First-principles data

crystal, space group, case, functional, result
Cd3PbSeTe3, Pmm2, "neutral Pb-site vacancy (V_Pb), 32-atom supercell", PBEsol, theoretical maximum bandgap in the neighbourhood of the Fermi energy 0.540 eV; theoretical energy gap between occupied and unoccupied states 0.540 eV
Mg4YCu2 intermetallic, R-3m, "neutral Y antisite on the Mg site (Y_Mg) (4-fold site), 28-atom supercell, elemental reference states", r2SCAN, defect formation enthalpy ΔHf 0.6 eV
GaAl5As6 (gallium aluminum arsenide), P2, "neutral As-site vacancy (V_As) (next to 3 Al and 1 Ga), 24-atom supercell", HSE06, theoretical maximum bandgap in the neighbourhood of the Fermi energy 0.652 eV; theoretical energy gap between occupied and unoccupied states 0.000 eV
Sn2Cr2AgCuSe8, Imm2, -, r2SCAN, theoretical band gap 0.0 eV